DFT results

According to DFT-r2SCAN, the orthorhombic InAl3P4(230) surface (Pmn21, #31) has a surface energy of 0.86 J/m².
According to r²SCAN+U, Ba3Y2Cu2PtO10 (C2/m) has a density of 6.87 g/cm³ and an energy above competing phases of -11 meV/atom.
According to HSE06 with spin-orbit coupling, cubic HfZr3O8 (P-43m, #215) has an excess of the least direct gap over the band gap by HSE06 with spin-orbit coupling of 0.05 eV and a narrowing of HSE06's band gap by spin-orbit coupling of 0.00 eV.
According to DFT-r2SCAN, Cd2HfO4 (Pnma) has a density of 8.62 g/cm³, an energy above competing phases of 94 meV/atom and a cohesive energy of 5.09 eV/atom.
At the r²SCAN, for the best-conducting or the mean polarisation level, orthorhombic Be5Si3 (Cmcm, #63) (wavelength: 633, thickness: 10) (remark: above a zero of ε1 at 0.78 eV that is too damped to count) shows an energy of the lowest plasmon for the best-conducting or the mean polarisation of 17.93 eV.
At the r²SCAN+U level, CrRu(BO3)2 (R-3) shows a density of 5.03 g/cm³ and an energy above competing phases of 33 meV/atom.
At the DFT-r2SCAN level, CuInGaPSe2 (Imm2) shows an electronic permittivity by r2SCAN of 10.64.
According to DFT-r2SCAN, tetragonal KNaAl2Te4 (P4/mcc, #124) has a density of 4.19 g/cm³, an energy above competing phases of 11 meV/atom and a cohesive energy of 3.17 eV/atom.
According to DFT-r2SCAN, orthorhombic LiTb2Ni6Al7Si2 (Cmmm, #65) has a volume of 14.8 Å³ per atom.
According to AMSET without the carriers' screening of phonons (r²SCAN's bands fitted to HSE06's, with spin-orbit coupling), monoclinic MgCd2ZnSb4 (Pc, #7) (temperature: 600, bands: hse06, carriers: holes, doping: 19) has a Seebeck coefficient with 10¹⁹ holes per cm³ at 600 K by AMSET of 287 μV/K, a peak power factor with holes at 600 K by AMSET of 18.1 μW/(cm K²), a peak power factor with holes at 600 K by AMSET along the best axis of 23.2 μW/(cm K²), a ratio of the best axis's peak power factor with holes at 600 K by AMSET to the worst axis's at that doping of 1.8 and a peak figure of merit with holes at 600 K for an assumed lattice of 0.62.
According to DFT-HSE06, orthorhombic Al4Si3O12 (Pnma, #62) has a computed least direct gap of 7.13 eV, a density of 3.13 g/cm³ and an energy above competing phases of 113 meV/atom.
At the DFT-PBEsol level, the (331) surface of LiCuSb (F-43m) shows a surface energy of 0.87 J/m².